DFT results

Within r2SCAN+rVV10, a Ru atom (in O4Ru; bonded to 4 O, and to 2 Mo of the surface) of reacted RuO4 (split into O3Ru (on Mo) and O (on Mo)) on Mo(110) with one threefold-site O atom per two top-layer Mo atoms (2×1 periodicity) (coverage 0.89 per nm²) (remark: other products may be lower) is found to have a Ru-O bond length (min) of 1.65 Å, a Ru-O bond length (max) of 2.31 Å, a length of the shortest bond from ruthenium to surface molybdenum of 2.66 Å, a longest Ru–Mo bond length to the surface of 2.73 Å and a Δz above the uppermost heavy atom of the adsorbate-free surface of 1.1 Å.

V_O with added N near the a-Al2O3/a-In3GaZn2O8 interface (0.4 Å into the amorphous In3GaZn2O8 from interface 1) was studied in HISS (remark: one site in one model; a lower structure may be missing; not checked against measurements), where its E_reaction (passivation, N2 reservoir) at EF = E_midgap of amorphous In3GaZn2O8, negative for exothermic equals 4.76 eV and its passivation reaction energy at the midgap Fermi level of amorphous In3GaZn2O8, NH3 consumed and 3/2 H2 formed (negative if exothermic) equals 5.98 eV.

An O atom (bonded to 1 Ga and 2 Zn; to 1 Ga and 3 Zn without the defect; 2.93 Å from the defect) at an O vacancy holding two H (charge 0; as two H on metals; the missing O was bonded to 3 In; nearest metals In at 1.9 Å, In at 2.2 Å, In at 2.3 Å, Zn at 2.9 Å and Zn at 3.2 Å) in amorphous InGaZnO_x (In/Ga/Zn molar ratio 4/2/3) was studied in HSE06 on r2SCAN geometries (remark: such values missed their lab check; a learned potential made the glass), where its oxygen-17 quadrupolar coupling C_Q equals -4.12 MHz.

a single O atom adsorbed on free-standing pentagonal PdSe2 monolayer was studied in r2SCAN+rVV10+SOC (remark: such values missed their lab check), where its (0/−1) acceptor level above the valence band equals 2.01 eV, its (0/−1) acceptor level below the conduction band equals -0.40 eV and its Fermi-level position of the 0/-1 charge-state transition, with the vacuum level as zero equals -3.60 eV.